Crystal, System, Functional, Remark, Result
"missing O atom with F added, near the boundary of amorphous Hf0.5Zr0.5O2 on amorphous SiO2", 0.3 angstroms inside the Hf0.5Zr0.5O2 (amorphous) from interface 1, HISS, one site in one model; not checked against measurements, energy gain on capture of a free F atom (positive if bound) without change of the charge state +1 7.11 eV; energy gain on capture of a free F atom (positive if bound) without change of the charge state 0 4.85 eV
Ga_Hf point defect close to the interface of amorphous HfO2 on amorphous In3GaZn2O8, "interface 1, depth 5.8 Å into a-HfO2, 6 oxygen neighbors", HSE, one site in one model, "net magnetic moment (spin only) in charge state -1 0.00 Bohr magnetons; d_min of the Ga atom (bond to O, q = -1) 1.846 Å; net atomic charge on the Ga atom from IAO population analysis, charge state -1 1.04 e"
amorphous In-Zn oxide (In:Zn = 1:3), "Zn atom (bonded to 4 O; 2.44 Å from the defect) (the higher in coupling of 2 such) at an O vacancy holding two H (charge +2; as one H on metal and a hydroxyl; the missing O was bonded to 3 In and 1 Zn; nearest metals Zn at 1.7 Å, In at 2.0 Å, In at 2.6 Å, In at 3.0 Å and In at 3.6 Å)", r²SCAN, such values missed their lab check; a learned potential made the glass, ⁶⁷Zn quadrupolar coupling constant C_Q 25.1 MHz; asymmetry η_Q of the quadrupole coupling tensor 0.51
isolated Sn adatom on Ag(100), -, RPBE, the same calculation in r2SCAN+rVV10 missed its lab check on metal adatoms, "adatom adsorption energy, E_ads = E(slab+atom) − E(slab) − E(atom) -2.760 eV"